| Crystal | Space group | System | Theory | Remark | Result | measured |
|---|---|---|---|---|---|---|
| CsAs₄N₃O₆ | P6/mmm | - | r2SCAN+D3(BJ) | - | lowest photon energy hν with α ≥ 10 μm⁻¹ 4.194 eV; reflectance at 589 nm 11.05 %; index of refraction at 589 nm 1.996; Im(ñ) at 589 nm 0.000; index of refraction at 193 nm 2.170; Im(ñ) at 193 nm 0.767 | - |
| ordered Ba₂.₅Sr₀.₅LaIn₄ | I4/mmm | -1% isotropic strain within the (100) plane | HSE03 | - | D(E) averaged from about 0.4 eV below to about 0.4 eV above EF 0.589 states/eV per atom; E_strained − E_unstrained 1.711 meV/atom; half-trace of the in-plane stress tensor (compression negative) -0.764 GPa | - |
| CdHg₂Se₃ | F222 | - | r²SCAN | - | ΔEf -0.08 eV/atom | - |
| Nb₂AgTe₄ | P3m1 | - | vdW-DF3-opt2 | - | D(E) averaged from about 0.2 eV below to about 0.2 eV above EF 0.637 states/eV per atom | - |
| AlTeS | P2₁/c | - | PBEsol+D3(BJ) | doubtful: it includes the strain energy of another functional's geometry | ΔEf -0.70 eV/atom | - |
| CaGe₄O₉ | C2 | +1% (010) biaxial strain, out-of-plane dimension fixed | r²SCAN | - | average electron effective mass 0.35 m_e | - |
| rocksalt ZnSe | - | - | r²SCAN | - | lattice constant a 5.316 Å; mass density 6.381 g cm⁻³; ⟨dNN⟩ 2.658 Å; minimum first-shell distance around Zn 2.658 Å; longest Zn bond length in the first coordination shell 2.658 Å | ZnSe (cubic, F-43m): density = 5.266 g/cm³ (300 K) |
| HfFe₂Al | P4/mmm | P4/mmm-ordered, unlike-pair fraction 67% | PBEsol | - | D(E) averaged from about 0.4 eV below to about 0.4 eV above EF 1.058 states/eV per atom; largest atomic spin magnetic moment 0.391 Bohr magnetons; energy relative to the ordered Fm3̄m structure 45.20 meV/atom | - |
| Fe₃Pd₃Pt₂Ni₂ | Pm | - | r²SCAN | - | total magnetic moment per atom 1.25 Bohr magnetons per atom | - |
| ScYSe₃ | P2₁/m | - | HSE06 | - | ΔEf -2.01 eV/atom | - |
| In₂AlPAs₂ | P3m1 | at 6 gigapascals | r²SCAN | - | harmonic mean of the directional hole effective masses 0.216 m_e | - |
| ordered MgAu₅Al₀.₅Ga₀.₅ | P4̄m2 | - | PBEsol | - | D(E) averaged from about 0.4 eV below to about 0.4 eV above EF 0.309 states/eV per atom | - |